Calculated properties

Q: What does PET-OMat-S (machine-learned potential) give for V_Se^{0} (site 1 of 2) in CrRbSe2 (space group R3m, #160) (28-atom supercell, referenced to the pure elements)?
A: The formation energy is 2.68 eV.

Task: estimate the PET-MAD-S 1.6 (machine-learned potential) result for V_Pd^{0} (11-fold site) in Pd6Sb2P (space group P31m, #157) (27-atom supercell, referenced to the pure elements).
Answer: formation energy 0.58 eV

Task: estimate the DFT-r2SCAN result for V_N^{0} (next to 6 Hf) in Ti2Hf3C2N3 (space group R-3m, #166) (40-atom supercell, referenced to the pure elements) (remark: doubtful).
Answer: formation energy 3.53 eV

Q: What does DFT-PBEsol give for V_Rh^{0} in Rh2Ba3O7 (space group I4/mmm, #139) (24-atom supercell, referenced to the pure elements) (remark: doubtful)?
A: The formation energy is 3.39 eV.

Q: What does vdW-DF2 give for a neutral Cu-on-S antisite in KCuS (space group P63/mmc) (24-atom cell, from the pure elements) (remark: doubtful: it includes the strain energy of another functional's geometry)?
A: The formation energy is 3.73 eV.

Task: estimate the DFT-HSE06 result for a neutral Mo vacancy (site 3 of 3) in Nb6Mo5Mn (space group Immm) (24-atom cell, from the pure elements) (remark: doubtful: it includes the strain energy of another functional's geometry).
Answer: formation energy 2.99 eV

Q: What does DFT-PBEsol give for V_Ba^{0} in CuMgBaAs2 (space group I-4m2, #119) (25-atom supercell, referenced to the pure elements)?
A: The formation energy is 4.09 eV.

Task: estimate the optB86b-vdW result for Sc_Rh^{0} (site 2 of 2) in Rh3FeSc4 (space group I4/mmm, #139) (32-atom supercell, referenced to the pure elements) (remark: doubtful: it includes the strain energy of another functional's geometry).
Answer: formation energy 2.80 eV